BEEF-vdW on rescaled rev-vdW-DF2 geometries run on interstitial F in the subsurface of Si-terminated ZrSi2(021), axes c < a < b, the most weakly bound atom of an adsorbed layer of 4.9 F atoms/nm² (3 per cell), with the others left on the surface, most stable site 2.58 to 5.16 Å deep (remark: the same calculation in rev-vdW-DF2 missed its lab check on pure metals) finished: energy with respect to surface-adsorbed F = 2.90 eV
BEEF-vdW on rescaled rev-vdW-DF2 geometries run on subsurface interstitial F under the Si-terminated TaSi2(10-12) surface, the most weakly bound atom of an adsorbed layer of 4.9 F atoms/nm² (5 per cell), with the others left on the surface, most stable site up to 2.15 Å deep (remark: the same calculation in rev-vdW-DF2 missed its lab check on pure metals; a host atom moved far off its site) finished: energy with respect to surface-adsorbed F = 3.57 eV
RPBE on rescaled rev-vdW-DF2 geometries run on F at a subsurface interstitial site of Al-terminated θ-CuAl2(001), 1.4 F atoms/nm², most stable site 2.15 to 5 Å deep (remark: the same calculation in rev-vdW-DF2 missed its lab check on pure metals; reference state: not fully relaxed) finished: energy with respect to surface-adsorbed F = 1.57 eV
BEEF-vdW on rescaled rev-vdW-DF2 geometries run on interstitial F in the subsurface of Al-terminated NiAl(100), 1.5 F atoms/nm², most stable site up to 2.15 Å deep (remark: the same calculation in rev-vdW-DF2 missed its lab check on pure metals) finished: energy with respect to surface-adsorbed F = 4.12 eV
r2SCAN+rVV10 on rescaled rev-vdW-DF2 geometries run on fluorine interstitial in the subsurface region of Pd(111), the most weakly bound atom of an adsorbed layer of 5.0 F atoms/nm² (3 per cell), with the others left on the surface, most stable site 2.15 to 4.3 Å deep (remark: the same calculation in rev-vdW-DF2 missed its lab check on pure metals; a host atom moved far off its site) finished: energy with respect to surface-adsorbed F = 2.49 eV
r2SCAN+rVV10 on rescaled rev-vdW-DF2 geometries run on subsurface F_i at the Ru/Si-terminated CsCl-type RuSi(110) surface, the most weakly bound atom of an adsorbed layer of 5.5 F atoms/nm² (4 per cell), with the others left on the surface, most stable site 2.15 to 4.3 Å deep (remark: the same calculation in rev-vdW-DF2 missed its lab check on pure metals; a host atom moved far off its site; metastable, as a structure with a displaced host atom lies lower; reference state: metastable, as a structure with another adatom moved lies lower) finished: energy with respect to surface-adsorbed F = 4.68 eV
rev-vdW-DF2 run on interstitial F in the subsurface of Si-terminated IrSi(011), axes b < a < c, the most weakly bound atom of an adsorbed layer of 5.1 F atoms/nm² (4 per cell), with the others left on the surface, most stable site up to 2.15 Å deep (remark: this method missed its lab check on pure metals; a host atom moved far off its site) finished: energy with respect to surface-adsorbed F = 3.69 eV
r2SCAN+rVV10 on rescaled rev-vdW-DF2 geometries run on fluorine interstitial in the subsurface region of Rh(111), the most weakly bound atom of an adsorbed layer of 5.3 F atoms/nm² (3 per cell), with the others left on the surface, most stable site 2.15 to 4.3 Å deep (remark: the same calculation in rev-vdW-DF2 missed its lab check on pure metals; the slab may have a lower magnetic state; a host atom moved far off its site; metastable, as a structure with a displaced host atom lies lower) finished: energy with respect to surface-adsorbed F = 4.79 eV